## (0 1 0)-oriented TaRh₂ surface (Cmmm), 17.9 Å film
rev-vdW-DF2 results
density of states N(E) averaged over approximately EF ± 0.2 eV: 0.564 states/eV per atom

## B2 YbIn, Xeᵢ⁰, 32-atom cell
r2SCAN+D4 results
remark: doubtful: the average over energy may be far from the value at the Fermi level itself, and can even change the other way
density of states N(E) averaged over approximately EF ± 0.4 eV: 4.545 states/eV per atom

## InAlAs2 (P3m1), (11-20) surface, 16.6 Å film
HSE06 results
average nearest-neighbor distance: 2.492 angstrom
distance between the top and bottom atomic planes of the slab: 15.31 angstrom
minimum distance between any two atoms: 2.415 angstrom

## TiV₅Sn₂ (P-4m2)
LDA results
density of states N(E) averaged over approximately EF ± 0.4 eV: 1.454 states/eV per atom

## CaZnW2O8 (I-4)
HSE06 results
formation enthalpy: -2.22 eV per atom

## Ti3Cu2Al (P4/mmm), neutral H interstitial, 24-atom cell
TM results
density of states N(E) averaged over approximately EF ± 0.4 eV: 0.997 states/eV per atom

## Hf2S (P63/mmc), Mn substituting for Hf, 1 in 16
r²SCAN results
substitution energy: 0.94 eV

## (0 1 0)-oriented AgZnGaSe₃ surface (Cm), 4.0 Å film
HSE06 results
surface energy γ: 0.22 J/m^2

## MnFe₅Pd₃Ni₃ (Cm), V_Ni⁰ (site 3 of 3), 36-atom cell, from the pure elements
PBEsol results
defect formation energy: 2.18 eV

## CoPdNi (C2/m)
LDA+SOC results
calculated VBM–CBM gap: 0.00 eV

## Ba2AgZn4Ge3 (P-4m2), neutral Zn vacancy (site 2 of 3), 40-atom cell
rev-vdW-DF2 results
density of states N(E) averaged over approximately EF ± 0.4 eV: 0.363 states/eV per atom

## Tl₂Se₅ (C2/m)
r²SCAN results
calculated minimum vertical band gap: 0.630 eV

## delafossite AgInO₂
r2SCANh results
calculated maximum bandgap in the neighbourhood of the Fermi energy: 1.509 eV
calculated HOMO-LUMO energy gap ΔEHL: 1.509 eV
experiment: band gap 1.9 eV (α, delafossite)

## elpasolite K₂NaCuF₆, Hg_Cu, 1 in 4
optB88-vdW results
remark: doubtful: it includes the strain energy of another functional's geometry
substitution energy: 1.49 eV

## IrAu2Zn5 (C2/m), neutral Zn vacancy (next to 4 Ir and 8 Zn), 32-atom cell, from the pure elements
MACE-MPA-0 (machine-learned potential) results
defect formation energy: 0.24 eV

## Co₃NiSi₂ (Pmn2₁), Ni_Si⁰ (next to 8 Co and 2 Ni), 24-atom cell
r²SCAN results
average outward displacement of the defect's nearest neighbors: 0.010 angstrom
displacement d_max of the most displaced host atom: 0.061 angstrom

## Pd4Ag (Immm)
MACE-MPA-0 (machine-learned potential) results
mean atomic volume: 16.0 A^3/atom

## Pt₅GaBi (P4/mmm), Sb_Bi, 1 in 4
PBEsol results
substitution energy: -0.82 eV

## (11-20)-oriented Fe₂CoNi surface (R3m), 3.7 Å film
PBEsol+DMFT results
calculated VBM–CBM gap: 0.00 eV

## Sc₃GaCN (P-3m1), W_Sc (next to 3 C), 1 in 18
optB88-vdW results
remark: doubtful: it includes the strain energy of another functional's geometry
substitution energy: -1.33 eV

## CaIrO₃, (001) surface slab, about 10 Å thick, with Se for the outermost O
PBEsol results
density of states N(E) averaged over approximately EF ± 0.2 eV: 0.560 states/eV per atom
near-EF spin polarization: -3.79 %
largest single-site spin moment (m_max): 0.121 μB

## PdAu₄Ag₄ (I4/mmm)
r2SCAN+SOC results
remark: doubtful: it includes the strain energy of another functional's geometry
formation enthalpy: -0.10 eV per atom

## La5CoAu2 (Pbam), (100) surface, 9.0 Å film
HSE06 results
remark: doubtful: it includes the strain energy of another functional's geometry
surface energy γ: 0.64 J/m^2

## Ba₂ScIrO₆ (Fm-3m), Scᵢ⁰, 30-atom cell, from the pure elements
r²SCAN results
defect formation energy: -1.88 eV